Calculated properties

formula & symmetry & case & functional & remark & result \\
\hline
Ti3MoSi2 & Fmm2 & - & PBEsol & - & N(E) within ~0.2 eV of E$_{F}$ 0.762 states/eV per atom \\
AsBi$_{2}$SbSe$_{2}$Te$_{4}$ & Pm & - & LDA & doubtful: it includes the strain energy of another functional's geometry & mixing energy relative to BiSbSeTe$_{2}$ and BiAsSeTe$_{2}$ in the P2/m structure -0.154 meV per atom \\
AlLuO$_{6}$Sc$_{2}$ & R3 & - & r²SCAN & - & static dielectric constant κ 16.6 \\
BeCd$_{2}$Hg$_{2}$Te$_{5}$ & P1 & - & LDA & doubtful: it includes the strain energy of another functional's geometry & ΔH$_{f}$ -0.25 eV per atom \\
β1-Ni$_{3}$Si & - & shear strain of +4.5% between the [110] and [001] directions & WC & - & N(E) within ~0.2 eV of E$_{F}$ 0.550 states/eV per atom; Fermi velocity averaged over the Fermi surface 1.525 10⁵ m/s; ΔE vs. the undeformed cell 9.879 meV per atom; shear stress τ 6.939 GPa \\
C$_{3}$Mo$_{2}$Ti & I4/mmm & - & PBEsol & - & wavenumber of the lowest-lying optical phonon at the Brillouin zone centre (negative if imaginary) 141.9 cm⁻¹ \\
Ba2ZrPdO6 & Fm-3m & - & r2SCAN+D3(BJ) & - & ΔH$_{f}$ -2.68 eV per atom \\
ordered Ta$_{1.5}$Nb$_{0.5}$Ru$_{3}$ & Amm2 & - & PBEsol & - & compression modulus 255 GPa \\